- Ti₄CuAu₃ [#129]: r²SCAN mass per unit volume 10.86 g/cm³, energy relative to the most stable decomposition products 12 meV per atom, crystal binding energy relative to isolated atoms 4.50 eV/atom, total DOS at the Fermi energy 0.50 per eV per atom
- ε-Ti₂N: r²SCAN mass per unit volume 4.95 g/cm³, crystal binding energy relative to isolated atoms 6.18 eV/atom, total DOS at the Fermi energy 0.454 per eV per atom; vs observed: density = 4.913 g/cm³ (X-ray density)
- Ga₂S₃ [#45]: r²SCAN mass per unit volume 3.45 g/cm³, energy relative to the most stable decomposition products 49 meV per atom, crystal binding energy relative to isolated atoms 3.67 eV/atom; vs observed: Ga2S3 (Cc): cohesive energy = 3.92 eV per atom (heats of formation); Ga2S3 (β): density = 3.63 g/cm³ (300 K)
- CdAl3SnAs5 [P1]: r²SCAN mass per unit volume 4.59 g/cm³, crystal binding energy relative to isolated atoms 3.39 eV/atom
- YFeB₄ [#55]: r²SCAN mass per unit volume 5.43 g/cm³, energy relative to the most stable decomposition products -21 meV per atom, crystal binding energy relative to isolated atoms 6.18 eV/atom, total DOS at the Fermi energy 0.20 per eV per atom
- PbZnIn4V6O24 [C2/m]: r2SCAN+U mass per unit volume 4.88 g/cm³, energy relative to the most stable decomposition products 12 meV per atom
- TiGe₂F₈ [#14]: r2SCAN+rVV10 mass per unit volume 3.90 g/cm³, energy relative to the most stable decomposition products 2 meV per atom, crystal binding energy relative to isolated atoms 4.70 eV/atom
- W₂AlGeB₂ [#38]: GGA-PBEsol mass per unit volume 11.74 g/cm³, energy relative to the most stable decomposition products 146 meV per atom, total DOS at the Fermi energy 0.36 per eV per atom
- KCuGeP₂ [#119]: r²SCAN mass per unit volume 3.77 g/cm³, energy relative to the most stable decomposition products 147 meV per atom, crystal binding energy relative to isolated atoms 3.28 eV/atom, total DOS at the Fermi energy 0.32 per eV per atom
- Na₂In₂Te₃ [#12]: r²SCAN mass per unit volume 4.65 g/cm³, energy relative to the most stable decomposition products -20 meV per atom, crystal binding energy relative to isolated atoms 2.75 eV/atom
- α-WB [I41/amd]: revTPSS mass per unit volume 15.78 g/cm³, total DOS at the Fermi energy 0.29 per eV per atom; vs observed: density = 15.74 g/cm³ (δ, tetragonal, theoretical (X-ray) density)
- W4GeSi7 [P4mm]: r²SCAN mass per unit volume 10.21 g/cm³, energy relative to the most stable decomposition products 29 meV per atom, crystal binding energy relative to isolated atoms 5.95 eV/atom, total DOS at the Fermi energy 0.06 per eV per atom
- tetragonal AgO: r²SCAN mass per unit volume 7.65 g/cm³, energy relative to the most stable decomposition products -33 meV per atom, crystal binding energy relative to isolated atoms 3.01 eV/atom; vs observed: AgO (P21/c): density = 7.4 g/cm³ (pycnometer)
- ScRhSe [#216]: r²SCAN mass per unit volume 6.81 g/cm³, energy relative to the most stable decomposition products 213 meV per atom, crystal binding energy relative to isolated atoms 5.17 eV/atom, total DOS at the Fermi energy 0.01 per eV per atom
- LiZn₆Mo₁₆TcO₅₆ [#1]: r²SCAN mass per unit volume 3.35 g/cm³, energy relative to the most stable decomposition products 72 meV per atom
- Ba₇B₃₀ [#123]: r²SCAN mass per unit volume 4.29 g/cm³, energy relative to the most stable decomposition products 33 meV per atom, crystal binding energy relative to isolated atoms 5.85 eV/atom, total DOS at the Fermi energy 0.06 per eV per atom